Cu2 Ge1 Mg1 Se4 in I-42m, No. 121, -3% uniaxial strain along [001] by r2SCAN meta-GGA => mean transverse strain 1.133 %
ordered Sr0.2Ca0.8S in C2/m, No. 12 by HLE16 => hole mass (harmonic mean over directions) 0.703 m_e
I1 La1 Na2 O6 in R-3, No. 148, +1% biaxial strain in the (11-20) plane by DD-PBE0 => computed band gap 5.67 eV
Nb1 Pd1 in Pmma, No. 51, on the lattice of VPd by HISS => computed band gap 0.00 eV
C1 Ge1 O6 Sn1 in P312, No. 149 by LAK => formation energy -0.96 eV per atom
Al2 Ga1 Mg1 Sr1 in Imm2, No. 44 by SevenNet-l3i5 (machine-learned potential) => lowest optical phonon at the zone centre (negative if imaginary) 82.32 cm⁻¹
Ir1 Mo1 Ni1 W1 in Pmmm, No. 47 by SevenNet-l3i5 (machine-learned potential) => bulk modulus 310 GPa
Ge1 Lu1 S1 in P4/nmm, No. 129 by DFT (PBEsol) => density of states within about 0.2 eV of the Fermi level 0.302 states/eV per atom, shear modulus (Hill average) 61.19 GPa, Young's modulus (Hill average) 150.2 GPa, elastic constant C11 194.9 GPa, elastic constant C12 60.12 GPa, elastic constant C13 37.31 GPa